formula; symmetry; system; method; enthalpy of solution of Cr substituting for W [eV]; W-site substitutional solution enthalpy of Cr at solute saturation [eV]; ΔV per Cr-for-W substitution [Å3]
W; Pm-3n; dilute-limit Cr incorporation; DFT-r2SCAN; 0.57; 0.57; -4.3